Calculated properties

Within RPBE on rescaled r2SCAN geometries, one helium atom introduced into the amorphous Ti35Si22N43 structure (mean over cells, most stable site half filled in equilibrium with ideal He gas) (remark: not checked against measurements; the glass itself settled at a site, which makes this unsure; a most stable site has a host atom moved to another place, and a lower one may have been missed; leaves out a cell whose lowest site has an imaginary mode; a learned potential made the glass) is found to have a common logarithm of the gas pressure p (bar) at 25 °C of 18.1, a common logarithm of the gas pressure p (bar) at 100 °C of 15.6 and a common logarithm of the gas pressure p (bar) at 400 °C of 11.2.
Within PBEsol on rescaled r2SCAN geometries, an extra He atom in amorphous Ru50Ta50 (mean over cells, most stable site half filled in equilibrium with ideal He gas) (remark: not checked against measurements; a site's energy may be too low, if the glass itself settled; a learned potential made the glass) is found to have a common logarithm of the gas pressure p (bar) at 25 °C of 51.6, a common logarithm of the gas pressure p (bar) at 100 °C of 42.5 and a common logarithm of the gas pressure p (bar) at 400 °C of 26.3.
one oxygen atom introduced into the amorphous W4N structure (model-averaged, half filling of the ground-state site, ideal triplet O2 gas) was studied in PBEsol on rescaled r2SCAN geometries (remark: not checked against measurements; a site's energy may be too low, if the glass itself settled; a most stable site has a host atom moved to another place, and a lower one may have been missed; the glass itself settled at a site, which makes this unsure; a cell of the glass isn't fully settled; the search's rougher settings may have chosen the wrong site or path; a learned potential made the glass), where its common logarithm of the gas pressure p (bar) at 25 °C equals -87.1, its common logarithm of the gas pressure p (bar) at 100 °C equals -67.6 and its common logarithm of the gas pressure p (bar) at 400 °C equals -33.2.